Calculated properties

ordered AuZn0.75Cd0.25 (space group R-3m, rhombohedral) by PBE (remark: doubtful: it includes the strain energy of another functional's geometry) → mixing energy relative to AuCd and AuZn in the R-3m structure 20.86 meV/atom
ordered AuZn0.25Cd0.75 (space group R-3m, rhombohedral) by AM05 (remark: doubtful: the cell and its end members may not have kept one structure) → mixing energy relative to AuCd and AuZn in the R-3m structure 18.33 meV/atom